Compound, Case, Theory, Remark, "E⊥ in the film (normal to the film plane, negative if opposing P) [MV/cm]"
a shorted capacitor of tetragonal (P4mm) KNbO3 (001) between TiN(001) electrodes, "17 cation planes thick, ending in KO, rock-salt TiN strained to fit the film, abrupt single-domain model, polarity named as it started", r2SCAN+rVV10, "not checked against measurements; the electrode is strained by up to 6.0%; the film lost most of its polarization as it relaxed; carriers spilled into the film in r2SCAN+rVV10, so barriers and fields reflect a pinned band edge, not the interface; rough, as the potential in the film isn't linear", 0.1
a shorted capacitor of wurtzite Al0.67Sc0.33N (0001) on Pt(111) and under Al(111), "8 cation planes thick, ordered alloy with zigzag chains of the rarer cation, fcc Pt and fcc Al strained to fit the film, abrupt single-domain model, polarized away from the top interface", r2SCAN+rVV10, not checked against measurements; an electrode reconstructed, 6.8
"shorted BaTiO3-based FeCAP (P4mm phase, (001) orientation) with V(001) electrodes", "17 cation layers, TiO2-terminated, bcc V strained to match the film, abrupt interfaces, single domain", RPBE on r2SCAN+rVV10 geometries, "not checked against measurements; the electrode is strained by up to 5.9%; carriers spilled into the film in r2SCAN+rVV10, so barriers and fields reflect a pinned band edge, not the interface", -0.7
"shorted BaTiO3-based FeCAP (P4mm phase, (001) orientation) with Pt(001) electrodes", "17 cation planes thick, ending in BaO, at -3% biaxial strain, fcc Pt strained to fit the film, single domain", LDA on r2SCAN+rVV10 geometries, not checked against measurements; an interface reacted, 0.7
a shorted capacitor of tetragonal (P4mm) PbTiO3 (001) between SrO-ended SrRuO3(001) electrodes, "21 cation planes thick, ending in TiO2, cubic perovskite SrRuO3 strained to fit the film, abrupt single-domain model", LDA on r2SCAN+rVV10 geometries, "not checked against measurements; sensitive to spin; carriers spilled into the film in r2SCAN+rVV10, so barriers and fields reflect a pinned band edge, not the interface", -3.5
a shorted capacitor of tetragonal (P4mm) PbTiO3 (001) between Pt(001) electrodes, "17 cation planes thick, ending in TiO2, fcc Pt strained to fit the film, abrupt single-domain model, with Hf in place of all the outermost cations at its top interface, polarized toward the top interface", RPBE on r2SCAN+rVV10 geometries, not checked against measurements, 1.6
polar orthorhombic ZrO2(111) thin film (space group Pca2_1) with tungsten (111) top and bottom electrodes shorted together, "film thickness 6 cation planes, BCC W electrodes strained to the film, sharp interfaces, single domain, cubic fluorite reference for P", LDA on r2SCAN+rVV10 geometries, not checked against measurements; the electrode is strained by up to 7.2%, 1.1
shorted MIM structure with rhodium-terminated RhAl(001) plates and a (001)-oriented P4mm PbTiO3 insulator, "17 cation-containing layers, TiO2 facing the electrodes, RhAl of CsCl type strained into registry with the film, atomically abrupt, monodomain", RPBE on r2SCAN+rVV10 geometries, "not checked against measurements; the electrode is strained by up to 7.8%; carriers spilled into the film in r2SCAN+rVV10, so barriers and fields reflect a pinned band edge, not the interface", -3.0
a shorted capacitor of tetragonal (P4mm) BaTiO3 (001) between SrO-ended SrRuO3(001) electrodes, "17 cation planes thick, ending in TiO2, cubic perovskite SrRuO3 strained to fit the film, abrupt single-domain model, with Hf in place of all the outermost cations at its top interface, polarized toward the top interface", TASK on r2SCAN+rVV10 geometries, not checked against measurements, -2.5
"shorted parallel-plate capacitor made of (0001)-oriented WZ Al0.67Sc0.33N and (001)-oriented, iridium-terminated IrAl electrodes", "single-domain ordered alloy film of 8 cation planes, less abundant cation in zigzag chains, atomically sharp contacts to CsCl-type IrAl strained to the film", PBEsol on r2SCAN+rVV10 geometries, not checked against measurements; the electrode is strained by up to 5.7%, -2.3
a shorted capacitor of tetragonal (P4mm) KNbO3 (001) between TiC(001) electrodes, "16 cation planes thick, ending in NbO2 below and KO above, rock-salt TiC strained to fit the film, abrupt single-domain model, polarized toward the top interface", PBEsol on r2SCAN+rVV10 geometries, "not checked against measurements; the electrode is strained by up to 8.1%; sensitive to the k-mesh; carriers spilled into the film in r2SCAN+rVV10, so barriers and fields reflect a pinned band edge, not the interface", -1.8
shorted MIM capacitor with a wurtzite Al0.67Sc0.33N(0001) dielectric and Pt(111) electrodes, "6 cation layers thick, ordered alloy with minority cations in zigzag chains, fcc Pt strained to match the film, abrupt interfaces, single domain", RPBE on r2SCAN+rVV10 geometries, not checked against measurements; the film is so thin that its interfaces distort its middle, 1.6
ferroelectric o-phase (Pca21) HfO2 (001) layer between two grounded O-terminated IrO2 (100) contacts, "8 cation planes thick, rutile IrO2 strained to fit the film, abrupt single-domain model, polarization counted from cubic fluorite", PBEsol on r2SCAN+rVV10 geometries, not checked against measurements; the electrode is strained by up to 5.1%; the film became distorted at an interface, -10.1
short-circuited VN(111)/ZrO2(111)/VN(111) capacitor with a ferroelectric Pca2_1 film and N-terminated electrodes, "6-cation-layer film, NaCl-type VN coherently strained to it, single domain, atomically abrupt interfaces, cubic fluorite as the polarization reference", PBEsol on r2SCAN+rVV10 geometries, not checked against measurements; the electrode is strained by up to 6.5%; an electrode reconstructed, 2.2
shorted MIM capacitor with a wurtzite AlN(0001) dielectric and Au(111) electrodes, "8-cation-layer film, fcc Au electrodes strained to the film's lattice, monodomain, sharp interfaces", self-consistent HSE06 on r2SCAN+rVV10 geometries, not checked against measurements; the electrode is strained by up to 6.6%; a hybrid is unreliable in the metal, -8.2
ferroelectric Pca2_1 ZrO2(001) film sandwiched between Pt(111) electrodes under short-circuit conditions, "8 cation layers thick, fcc Pt strained to match the film, abrupt interfaces, single domain, polarization referenced to cubic fluorite", PBEsol on r2SCAN+rVV10 geometries, not checked against measurements; the electrode is strained by up to 5.3%; an electrode reconstructed, 0.5
a shorted capacitor of tetragonal (P4mm) PbZr0.5Ti0.5O3 (001) between SrO-ended SrIrO3(001) electrodes, "17 cation planes thick, ending in (Zr,Ti)O2, ordered alloy, cubic perovskite SrIrO3 strained to fit the film, abrupt single-domain model", r2SCAN+rVV10, "not checked against measurements; sensitive to spin; a band edge is near the Fermi level in r2SCAN+rVV10, so carriers may spill into the film", -6.5
a shorted capacitor of wurtzite Al0.67Sc0.33N (0001) between Al(111) electrodes, "16 cation planes thick, ordered alloy with zigzag chains of the rarer cation, fcc Al strained to fit the film, abrupt single-domain model", LDA on r2SCAN+rVV10 geometries, not checked against measurements; an electrode reconstructed, 0.4
shorted MIM capacitor with a wurtzite Al0.67Sc0.33N(0001) dielectric and Ir(110) electrodes, "8 cation layers thick, ordered alloy with minority cations in zigzag chains, fcc Ir strained to match the film, abrupt interfaces, single domain", RPBE on r2SCAN+rVV10 geometries, not checked against measurements, -3.5
ferroelectric Pca2_1 Hf0.5Zr0.5O2(001) film sandwiched between W(110) electrodes under short-circuit conditions, "8 cation planes thick, ordered alloy, bcc W strained to fit the film, abrupt single-domain model, polarization counted from cubic fluorite, with Nb in place of all the outermost cations and 1/2 O added for each outermost cation at its top interface, polarized away from the top interface", PBEsol on r2SCAN+rVV10 geometries, not checked against measurements, 0.9
"shorted parallel-plate capacitor made of (0001)-oriented WZ AlN and (111)-oriented, titanium-terminated TiN electrodes", "film: 8 cation layers, single domain, electrodes: cubic (B1) TiN strained to film, interfaces: abrupt", LDA on r2SCAN+rVV10 geometries, not checked against measurements; sensitive to spin, 1.5
short-circuited SrIrO3(001)/wurtzite AlN(0001)/SrIrO3(001) capacitor with IrO2-terminated electrodes, "8 cation planes thick, cubic perovskite SrIrO3 strained to fit the film, single domain", TASK on r2SCAN+rVV10 geometries, not checked against measurements; an electrode reconstructed; an interface reacted, -3.1
shorted MIM capacitor with a wurtzite Al0.67Sc0.33N(0001) dielectric and Rh(110) electrodes, "8 cation layers thick, ordered alloy with minority cations in zigzag chains, fcc Rh strained to match the film, abrupt interfaces, single domain", PBEsol on r2SCAN+rVV10 geometries, not checked against measurements; the electrode is strained by up to 5.0%, -4.8
ferroelectric o-phase (Pca21) Hf0.5Zr0.5O2 (001) layer between two grounded N-terminated VN (111) contacts, "single-domain ordered-alloy slab with 8 cation planes, rock-salt-structured VN strained to match it, abrupt contacts, P = 0 for cubic fluorite", RPBE on r2SCAN+rVV10 geometries, not checked against measurements; an electrode reconstructed; sensitive to spin, 5.5